Simulation summary

* ilmenite-type zinc metatitanate (R-3), +2.4% biaxial strain parallel to (11-20): GGA-PBE volume 11.0 Å³ per atom